Computed values

rhombohedral TaAsCl (R3m), 2D slab, 2 monolayers | DFT-LDA (remark: doubtful) | E_vac − E_F: 5.2 eV
orthorhombic PtNiGe2 (Pmc2_1), (010) face, t_film = 18.2 Å | DFT (PBE) | E_vac − E_F: 4.7 eV
ThCr2Si2-type BaRh2As2, (101) face, t_film = 11.5 Å | DFT (r2SCAN) | E_vac − E_F: 4.1 eV
orthorhombic PdS2 (Pbca), (100) face, t_film = 8.3 Å | DFT-LDA | E_vac − E_F: 5.6 eV
ZnSiCS (R3m), sheet, 1 layer | vdW-DF-C09 (remark: doubtful) | E_vac − E_F: 3.8 eV
orthorhombic BaGe5 (Imma), (110) face, t_film = 4.2 Å | DFT (PBEsol) | E_vac − E_F: 4.1 eV
NiAs-type NiBi (P63/mmc), (10-10) surface, 3.6 Å film | DFT-LDA | E_vac − E_F: 4.6 eV
cubic HfW (Pm-3m), (110) face, t_film = 14.0 Å | DFT-LDA | E_vac − E_F: 4.6 eV
orthorhombic TaNiB2 (Pnma), (001) face, t_film = 8.1 Å | DFT (PBEsol) | E_vac − E_F: 5.0 eV
Al2Cu, slab cut parallel to the (110) plane, ca. 12 Å thick, outermost aluminum exchanged for indium | revPBE | E_vac − E_F: 4.1 eV
AuAg (P-6m2), (11-20) surface, 7.3 Å film | DFT (PBE) | E_vac − E_F: 4.7 eV
TaW, slab cut parallel to the (010) plane, film thickness ~9 Å, {110}-oriented with respect to the parent cubic axes | DFT (PBE) | E_vac − E_F: 4.8 eV
α-Bi2Pd, (001) face, t_film = 11.2 Å | DFT (r2SCAN) | E_vac − E_F: 4.2 eV
hcp Cu, (0001) face, t_film = 10.3 Å | revPBE | E_vac − E_F: 4.6 eV; vs measured: Cu (fcc, Fm-3m): work function 4.65 eV (polycrystal, photoelectric)
CuAl2-type Ta2Ni (I4/mcm), (101) face, t_film = 3.8 Å | DFT (PBE) | E_vac − E_F: 3.7 eV
tetragonal Pd4S (P-42_1c), (001) face, t_film = 11.1 Å | DFT (PBEsol) | E_vac − E_F: 4.8 eV